{"compound": "trigonal BiTe", "space_group": "#164", "system": "neutral Bi vacancy defect (site 1 of 3), supercell of 36 atoms", "method": "PBE+D3(BJ)", "mean radial displacement of the defect's first coordination shell (positive outward) [Å]": -0.017, "maximum host-atom displacement [Å]": 0.212}